Simulation summary

Calculations on monoclinic Fe₂Ir₄Pt₃ (C2/m) with GGA-PBEsol (remark: not the ground state) yield a net magnetic moment of 0.63 μB/atom.
With HSEsol, we obtain for the (10-10) face of hexagonal EuHgPb (P6₃mc) (8.6 Å thick) a net magnetic moment of 2.39 μB/atom.
With GGA-PBEsol, we obtain for the (10-10) surface of WNi2 (P6/mmm) (3.5 Å film) a net magnetic moment of 0.50 μB/atom.
With r²SCAN, we obtain for Fe3Co3Ni (I4mm) a net magnetic moment of 2.07 μB/atom.